Computed values

formula, space group, case, theory, remark, electron affinity χ [eV]
CaLa2O4(001) slab, Pnma, "O termination above O and Ca, from the bulk band edges", HSE06, -, 1.5
Zn2SnGeP4, I-4, "(101) surface, ending in Zn over P, from the bulk band edges", r²SCAN, -, 3.8
Ag3VSe3S(0001) slab, R3m, "3 Ag termination above S, from the bulk band edges", r2SCAN+rVV10, -, 5.2
Cd2OS(30-1) slab, Cm, "Cd termination above CdO2S2, from the bulk band edges", HSE06, -, 5.1
BaZrV2O8(0001) slab, P-3m1, "a half-occupied layer of Ba termination above O, from the bulk band edges", HSE06, -, 2.0
ZnVO3(010) slab, Cmcm, "O termination above ZnV, from the bulk band edges", HSE06, -, 3.9
K3(CO3)F(10-14) slab, R-3c, "K termination above O, from the bulk band edges", r²SCAN, -, -1.2
AgZnPS4, Pna21, "(010) surface, ending in ZnS over S, from the bulk band edges", r²SCAN, -, 3.7
AgIrF6(11-20) slab, R-3, "F termination above F, from the bulk band edges", r²SCAN, -, 7.2
LiNbO3-type ZnGeO3(11-20) slab, -, "O termination above O and O, from the bulk band edges", HSE06, -, 5.5
Al4TiO8(71-1) slab, C2/m, "AlO2 (out of Al4TiO8) termination above Al3TiO6 (out of Al4TiO8) and Al4TiO8, from the bulk band edges", HSE06, -, 4.4
CsTiF4, P4/nmm, "(100) surface, ending in half a plane of CsF over F, from the bulk band edges", r2SCAN+U, -, 1.4
Mg2C(110) slab, Fm-3m, "Mg2C termination above Mg2C, from the bulk band edges", r²SCAN, -, 3.0
Ca3Ti2O7, Cmc21, "(110) surface, ending in O (out of CaO) over Ca (out of CaO) and O, from the bulk band edges", r²SCAN, -, 3.2
ordered Hf0.5Zr0.5O2(110) slab, I41md, "2 O termination above HfZr, from the bulk band edges", HSE06, -, 3.2
VOF3(100) slab, P21/c, "F termination above O, from the bulk band edges", r2SCAN+rVV10, -, 6.5
C18H32MnN2O8P2(001) slab, P-1, "H termination above CH4, C3H2 (out of C3H3), 2 H (out of H2N), PO (out of HPO) and O, from the bulk band edges", HSE06, -, 3.5
K2FeP2O7(100) slab, P-421m, "O termination above K, from the bulk band edges", r2SCAN+U, -, 2.1
MgGe(PO4)2(001) slab, C2/m, "a half-occupied layer of Ge termination above O, from the bulk band edges", r²SCAN, -, 2.0
Sr3AlN3(100) slab, P21/c, "2 Sr termination above N, from the bulk band edges", HSE06, "The ionisation energy lies outside the usual range, so it may be wrong", -0.9
Ca2Bi2O5(010) slab, P-1, "CaBi termination above BiO, from the bulk band edges", HSE06, -, 1.7
BaUTiO6, P21/c, "(011) surface, ending in Ba over O, O and TiO, from the bulk band edges", r²SCAN, -, 3.2
Gd3NbO7, Cmcm, "(110) surface, ending in half a plane of O over 2 O and Gd, from the bulk band edges", HSE06, -, 2.5
CaZrSiO5, C2/c, "(100) surface, ending in O over O and CaZrSiO, from the bulk band edges", r²SCAN, -, 2.2